formula  system  method  remark  O 1s XPS peak position on a binding-energy scale zeroed at the adsorbate-free surface's vacuum level and calibrated with one measured line [eV]  O 1s CLS relative to the substrate component [eV]
amorphous Al2O3 with 7.2 OH per nm²  surface O atom (bonded to H and 2 Al; donating an H bond to O; 2.5 Å below the adsorbate-free surface's top heavy atom) beside intact adsorbed InMe3, coverage 0.90 per nm²  PBEsol ΔSCF on r²SCAN+rVV10 geometries  its lab check passed, but had no case like this; one small patch, and a learned potential made the glass; the surface is metastable, as it has a lower form; at best metastable, as a reacted form is lower; a bond of the surface opens  537.68  1.63